Simulation summary

tetragonal SrGaAlS₄ (P4/nbm) by Hartree-Fock => volume 26 Å³/atom
tetragonal NaKCd₂As₂ (P4mm) by DFT-r2SCAN => volume 26 Å³/atom
trigonal MgHgTe₂ (P3m1), under an applied pressure of 4 GPa by SG4 => volume 31 Å³/atom
Ni5CuAl4 (P4/mmm) by DFT-r2SCAN => volume 12 Å³/atom